Computed values

[r²SCAN] CuAu-I ordered In0.5Ga0.5As, nearest-neighbor Zn_Ga–Sn_In pair, alternating In and Ga (001) planes (real alloy largely random), charge state 0 (remark: such values missed their lab check; one k-point can split like atoms by about 0.3 eV): initial-state As 3d binding-energy shift from the perfect crystal (one atom 1.5 Å from the defect's centre) = 0.09 eV, initial-state As 3d binding-energy shift from the perfect crystal (one atom 3.2 Å from the defect's centre) = -0.29 eV, initial-state As 3d binding-energy shift from the perfect crystal (one atom 3.3 Å from the defect's centre, the lower in value of 2 sorts there) = -0.30 eV, initial-state As 3d binding-energy shift from the perfect crystal (one atom 3.3 Å from the defect's centre, the higher in value of 2 sorts there) = 0.34 eV, initial-state As 3d binding-energy shift from the perfect crystal (one atom 3.4 Å from the defect's centre) = 0.35 eV, initial-state As 3d binding-energy shift from the perfect crystal (one atom 4.3 Å from the defect's centre) = -0.30 eV
[PBE0-D3(BJ)/SMD//B3LYP-D4] the aqueous cleavage of the Si-N bond of SiF3-NHSi(NH2)3 (a cluster model of silicon nitride) by water, 3 further explicit waters, in pure water, associative path (remark: this method missed its lab check; in ωB97M-V/SMD it lies below a neighboring minimum, so is no barrier from that side): Gibbs energy of the second transition state relative to the separated reactants (H transfer, 25 °C) = -0.4 kJ/mol
[optB88-vdW//rev-vdW-DF2] SiFI3(ads) → SiFI2(ads) + I(ads) on CoSi2(110) with mixed Co/Si termination (remark: the same calculation in rev-vdW-DF2 missed its lab check): activation barrier from the adsorbed reactant = 0.15 eV, energy of the transition state relative to the gas-phase reactant = -0.95 eV
[TASK on r2SCAN geometries] cubic BN (F-43m) doped with S on 6.25% of the N sites (5.3×10²¹ cm⁻³), neutral dopants in a periodic supercell, undoped r2SCAN lattice parameters, without SOC (remark: the same calculation in HSE06 missed its lab check): computed change in the band gap (undoped host with as many electrons in jellium) = -0.117 eV, optical effective mass (undoped host with as many electrons in jellium) = 0.450 m_e, unscreened plasma energy (undoped host with as many electrons in jellium) = 4.03 eV
[B3LYP-D4/C-PCM] second TS of Si-N bond breaking in the Si₃N₄ model cluster Si(NH2)2(OH)-NHSiH3 by F⁻ in aqueous solution, 6 further explicit waters, etchant at 1 mol/L, associative path; at this point: H transfer: Si-N distance (bond to the leaving group) = 1.912 Å, magnitude of the imaginary frequency = 1023 cm-1
[r2SCAN on HSE06 geometries] carbon (Fd-3m), Pt_C defect, charge +1, spin 1/2, about C3v symmetry, nucleus: C with 3 C at 1.50 Å and 1 Pt at 1.86 Å, with the most spin (remark: in a test radical the isotropic part was over 25% off the all-electron value): isotropic ¹³C hyperfine coupling a = 82.0 MHz, axial ¹³C hyperfine coupling b (A∥ = a + 2b) = 47.6 MHz
[PBEsol on HSE06 geometries] α-Al2O3 (R-3c), Re on Al's site, charge +2, spin 1, about C1 symmetry, nucleus: O with 3 Al at 1.91 to 2.10 Å and 1 Re at 1.99 Å, 1.99 Å from the atom with the most spin: isotropic ¹⁷O hyperfine coupling a = -1.04 MHz, axial ¹⁷O hyperfine coupling b (A∥ = a + 2b) = -3.70 MHz, quadrupole coupling eQVzz/h of ¹⁷O = 3.06 MHz, net spin on the atom (in its Voronoi cell) = 0.060 electrons
[HSE06 on r2SCAN geometries] non-crystalline InGaZnO4 formed by cooling at 270 kelvin per picosecond, O vacancy holding one H (charge 0; as H on metal; the missing O was bonded to 2 In and 1 Zn; nearest metals In at 2.0 Å, Zn at 2.1 Å, In at 2.6 Å, Ga at 3.2 Å and Ga at 3.3 Å) (remark: not checked against measurements; a learned potential made the glass; it may ionize in a larger cell; this form is never the stable one in HSE06): standard deviation of the whole ESR pattern from In, Ga and H hyperfine splittings = 704.5 mT, standard deviation of the whole ESR pattern from In, Ga and H hyperfine splittings (without the nucleus that adds most) = 46.5 mT, participation ratio of the spin (as a share of a cell of about 170 atoms) = 0.025
[transition-state theory with Eckart tunneling on PW6B95-D3(BJ)//ωB97X-D3(BJ)] the gas-phase protolysis SiH2Cl2 + PH3 → PH2SiHCl2 + H2 (remark: the same calculation in ωB97M-V missed its lab check on rates): log10 of the rate constant in cm³ molecule⁻¹ s⁻¹ (100 °C, high-pressure limit) = -43.2, log10 of the rate constant in cm³ molecule⁻¹ s⁻¹ (200 °C, high-pressure limit) = -37.2, log10 of the rate constant in cm³ molecule⁻¹ s⁻¹ (300 °C, high-pressure limit) = -33.0, log10 of the rate constant in cm³ molecule⁻¹ s⁻¹ (400 °C, high-pressure limit) = -30.0
[rev-vdW-DF2//r2SCAN+rVV10] SrO-terminated, hydroxylated and reconstructed tetragonal SrTiO3(001) surface with two-Sr-bridging OH and lattice OH, after uptake of 1.7 HCl per nm², reaction HCl(g) → HCl(surface, split or whole), simulation cell with a 1.21 nm² cross-section parallel to the surface (remark: not checked against measurements; a rebuilt layer, which a real surface needn't reach): mean reaction energy (from zero up to this coverage) = -1.88 eV, mean reaction energy (from 0.8 per nm² up to this coverage) = -1.86 eV
[HSE] α-quartz silicon(IV) oxide (P3_221), nearest-neighbor S_O–Al_Si pair, charge 0, spin 1/2, about C1 symmetry, nucleus: Al with 3 O at 1.69 to 1.71 Å and 1 S at 2.33 Å, part of the defect, 2.33 Å from the atom with the most spin (remark: the isotropic part lacks core polarization): isotropic ²⁷Al hyperfine coupling a = -13.6 MHz, axial ²⁷Al hyperfine coupling b (A∥ = a + 2b) = -0.16 MHz
[binary-encounter-Bethe (BEB) theory on G0W0 levels//ωB97X-D3(BJ)] gaseous RuMe(CO), name: carbonyl(methyl)ruthenium (remark: not checked against measurements): total electron-impact ionization cross section at 50 eV = 13.5 Å², total electron-impact ionization cross section at 70 eV = 14.2 Å², total electron-impact ionization cross section at 100 eV = 13.8 Å², total electron-impact ionization cross section at 200 eV = 11.1 Å², total electron-impact ionization cross section at 500 eV = 6.65 Å², total electron-impact ionization cross section at 1000 eV = 4.06 Å²